Calculated properties

Compound	Symmetry	Theory	Result
antiperovskite ZnCo₃C	-	r2SCAN	B0 213 GPa
Fe3SnSi	P-6m2	r2SCAN	maximum local magnetic moment 2.66 μB; saturation magnetisation μ_0M_s 1.10 T; spin polarization ratio at the Fermi energy (absolute value) 43 %; min(E_non-FM) − EFM 20 meV per magnetic atom